First-principles data

Within r²SCAN, Ba$_8$AgZn$_7$C$_8$O$_{24}$F$_{16}$ in P$\bar{6}$ is found to have an energy of formation of -2.51 eV/atom.